DFT results

[MACE-MPA-0 (machine-learned potential)] tetragonal HgAg2GeTe4 (space group I-4), biaxially strained by +0.75% in the (001) plane (remark: without LO-TO splitting): top zone-centre optical mode = 172 cm^-1